DFT results

According to r2SCAN+U, Cu$_2$Mn$_2$O$_7$ [Fdd2] has a formation energy per atom of -1.09 eV/atom.
At the r²SCAN level, Tl3(B12H12)Cl [R-3m] shows a m$_n$* parallel to the (001) plane of 0.94 mₑ and an electron mass parallel to the c-axis of 0.97 mₑ.
At the r²SCAN level, Sr$_3$Zn$_8$Ga$_3$ [C2/m] shows a R(450 nm) of 66 %, a R(550 nm) of 67 %, a R(633 nm) of 68 % and a R(650 nm) of 68 %.
At the r²SCAN level, BaCa2RuO5 [Immm] shows a bulk modulus B of 132 GPa.